Task: estimate the HSE06 result for SrCaPt3Zn (R3m) (+0.75% uniaxial strain along [1-100]).
Answer: mean atomic volume 19.3 Å3/atom